Calculated properties

crystal, space group, system, functional, remark, result
tetragonal hafnium silicate, "I4_1/amd, no. 141", "N–Y defect pair (N_O–Y_Hf), charge 0, Cs symmetry, local vibrational mode: the only one, mainly a stretch of Si-N, in a phonon gap", r²SCAN, "its lab check passed, but had no case like this", harmonic frequency 851 cm⁻¹; localised-mode wavenumber in the harmonic approximation for ¹⁵N rather than ¹⁴N on the defect's N site 830 cm⁻¹; harmonic wavenumber for ²⁸Si → ³⁰Si substitution at a site 1.75 Å from the N atom of the defect 845 cm⁻¹
Si–N bond scission by aqueous HF/HCl in the SiN_x model cluster Si(NH2)(OH)2-NHSiH3, -, "3 additional explicit water molecules, 1 M preassociated etchant, associative pathway", r²SCAN-D4/SMD//B3LYP-D4, "this method missed its lab check; the change with temperature is unreliable; probably overstates the barrier, as another protonated group would leave first; rough, as its top isn't a saddle; ωB97M-V's Si-N barriers are far below those from measured etch rates", log10 of the per-bond transition state theory rate in s⁻¹ at 80 °C with 1 M preformed etchant complex 10.1